First-principles data

Ga2SSe2 in Imm2, (001)-plane biaxial strain: +2%
functional: r2SCAN
energy relative to the unstrained cell: 4.215 meV/atom
mean in-plane stress, positive in tension: 1.450 GPa

ordered Cd0.5Hg0.5S in I-42d
functional: optB88-vdW
volume: 26.8 Å³/atom